WMoSe2Te2 [P3m1] by PBE+D3(BJ) → E_f -0.38 eV per atom